crystal & case & theory & remark & E$_a$ from the adsorbed reactant [eV] & apparent activation energy relative to the gas-phase reactant [eV] \\
\hline
elementary step SiCl$_2$* + * → SiCl* + Cl* on tetragonal WSi$_2$(112) with Si termination & - & rev-vdW-DF2 & this method missed its lab check & 0.29 & -1.91 \\
reaction Ru(dmpd)2* → Ru(dmpd)* + dmpd* on Ru(10-11) & dmpd: 2,4-dimethylpentadienyl & r2SCAN+rVV10//rev-vdW-DF2 & the same calculation in rev-vdW-DF2 missed its lab check; the path may rise further; only an estimate, as no saddle converged & 0.37 & -1.34 \\